DFT results

When cubic WO3 (-3% uniaxial strain along [110]) is calculated with r2SCAN, the E_strained − E_unstrained is 9.756 meV atom⁻¹ and the longitudinal stress in uniaxial tension (+) or compression (−) is -7.278 GPa. When W2Zr [Fd-3m] (+2.25% biaxial strain in the (001) plane, other dimensions held) is calculated with PET-MAD-S 1.6 (machine-learned potential), the E_strained − E_unstrained is 22.84 meV atom⁻¹ and the half-trace of the in-plane stress tensor (compression negative) is 8.587 GPa. We ran PBEsol on In6As5N [P31m] (+1.2% biaxial strain in the (0001) plane) and found that its E_strained − E_unstrained is 2.728 meV atom⁻¹ and its half-trace of the in-plane stress tensor (compression negative) is 1.475 GPa. We ran PET-OMAD-S (machine-learned potential) on ZrS2 [Pca21] (+1.5% uniaxial strain along [100], other dimensions held) and found that its E_strained − E_unstrained is 2.421 meV atom⁻¹ and its longitudinal stress in uniaxial tension (+) or compression (−) is 2.636 GPa.